{"compound": "SrAgBiSe₃", "space_group": "P2₁/m, no. 11", "system": "(010) facet, 8.4 Å thick film", "method": "HSE06", "average nearest-neighbor distance ⟨d_NN⟩ [Å]": 2.717, "height difference between the highest and lowest nuclei in the film [Å]": 9.044, "minimum atomic pair distance r_min [Å]": 2.486}
{"compound": "K₂NaNbO₄", "space_group": "I-4, no. 82", "system": "(100) facet, 11.4 Å thick film", "method": "BEEF-vdW", "ionization potential (IP) [eV]": 5.2}
{"compound": "SrZn₅", "space_group": "P6/mmm, no. 191", "method": "HSE06", "electronic DOS in a window of about ±0.4 eV centered on the Fermi energy [states/eV per atom]": 0.326}
{"compound": "Rb₃NbSeSTe₂", "space_group": "Cm, no. 8", "method": "LDA", "m_e* [m_0]": 0.91}
{"compound": "Hf₂Ti₂Se₇Te", "system": "neutral vacant selenium site (Vac_Se) (site 7 of 7) in a sheet, 36-atom supercell", "method": "PBEsol", "electronic DOS in a window of about ±0.4 eV centered on the Fermi energy [states/eV per atom]": 0.388}
{"compound": "SrPbBaBN₃", "space_group": "I4/mmm, no. 139", "method": "HSE06", "theoretical energy gap [eV]": 0.9}
{"compound": "HfNb₂TiO₈", "space_group": "Pm, no. 6", "method": "PBEsol", "a-axis length [Å]": 6.488, "lattice constant b [Å]": 4.002, "unit cell dimension c [Å]": 8.397}
{"compound": "Rh₄Co", "space_group": "C2/m, no. 12", "system": "(100) facet, 11.4 Å thick film", "method": "PBEsol+SOC", "surface energy per unit area [J m-2]": 2.9}
{"compound": "SrLaAgIn", "system": "(110) film, about 8 Å thick", "method": "PBEsol", "electronic DOS in a window of about ±0.2 eV centered on the Fermi energy [states/eV per atom]": 0.842}
{"compound": "Sr2TiPtO6", "space_group": "I4/m", "system": "(100) surface, 5.5 Å film", "method": "HISS", "EA [eV]": 3.5}
{"compound": "Y4Cu2ZnGa", "space_group": "R-3m", "system": "neutral Ga-on-Y antisite (next to 4 Cu, 1 Ga and 3 Zn), 32-atom cell, from the pure elements", "method": "PBEsol", "defect formation enthalpy ΔH_f [eV]": 0.5}
{"compound": "Hf₂SnSe₆", "system": "neutral hafnium antisite on the tin site (Hf_Sn) in a sheet, 36-atom supercell, elemental reference states", "method": "PET-OMAD-S+D3(BJ) (machine-learned potential)", "defect formation enthalpy ΔH_f [eV]": -3.1}
{"compound": "CaTi2O4-type Fe₃O₄", "system": "phosphorus-for-oxygen substitution (P_O) (site 2 of 3), 1 of 24 replaced", "method": "PBEsol", "electronic DOS in a window of about ±0.4 eV centered on the Fermi energy [states/eV per atom]": 0.596, "spin polarisation near the Fermi level [%]": -6.89, "total spin moment per cell [μB]": 5.204, "largest on-site spin moment [μB]": 3.519}
{"compound": "ordered Sn₀.₂₅Ge₀.₇₅", "space_group": "R-3, no. 148", "system": "(10-10) facet, 9.0 Å thick film", "method": "HISS", "remark": "doubtful", "electronic DOS in a window of about ±0.2 eV centered on the Fermi energy [states/eV per atom]": 0.218}
{"compound": "alpha-PbO2-type SnO₂", "system": "copper-for-tin substitution (Cu_Sn), 1 of 16 replaced", "method": "MACE-MPA-0 (machine-learned potential)", "ΔE_sub [eV]": 5.0}
{"compound": "In₄GaAs₄Sb", "space_group": "Imm2, no. 44", "system": "(010) facet, 8.6 Å thick film", "method": "r²SCAN", "surface energy per unit area [J m-2]": 0.5}
{"compound": "ScSeS", "space_group": "P-1, no. 2", "method": "r2SCAN+SOC", "remark": "doubtful", "m_e* [m_0]": 0.57}
{"compound": "CaAu2Si2", "space_group": "I4/mmm", "system": "(100) surface, 8.6 Å film", "method": "TM", "remark": "doubtful: it includes the strain energy of another functional's geometry", "surface energy per unit area [J m-2]": 1.2}
{"compound": "MgLa₂", "space_group": "Cmcm, no. 63", "system": "(001) facet, 14.3 Å thick film", "method": "HSE06", "remark": "doubtful: the cells may differ in a second way, such as a distortion that only some of them made, so their differences needn't come from the stated change", "electron work function [eV]": 3.1}
{"compound": "ZrAu₂", "space_group": "I4/mmm, no. 139", "system": "(110) facet, 12.5 Å thick film", "method": "r²SCAN", "electronic DOS in a window of about ±0.2 eV centered on the Fermi energy [states/eV per atom]": 0.460}
{"compound": "Sc₃Cu₃SiGe₂", "space_group": "P-62m, no. 189", "system": "(10-10) facet, 22.2 Å thick film", "method": "vdW-DF3-opt2", "theoretical energy gap [eV]": 0.0}
{"compound": "BaCoGa4", "space_group": "Pmma", "system": "Au substituting for Co, 1 in 4", "method": "r²SCAN", "a-axis length [Å]": 7.773, "lattice constant b [Å]": 4.065, "unit cell dimension c [Å]": 7.852, "mean dopant–neighbour distance over the 8 closest atoms [Å]": 2.695, "atomic volume change ΔΩ/Ω_0 [%]": 3.004}
{"compound": "Cd2SnSiP4", "space_group": "I-4", "system": "(100) surface, 8.6 Å film", "method": "HSE06", "ionization potential (IP) [eV]": 5.4}
{"compound": "Nb₂V₃Rh", "space_group": "P6₃/mmc, no. 194", "system": "molybdenum-for-vanadium substitution (Mo_V), 16.7% Mo doping", "method": "HSE06", "electronic DOS in a window of about ±0.4 eV centered on the Fermi energy [states/eV per atom]": 0.708}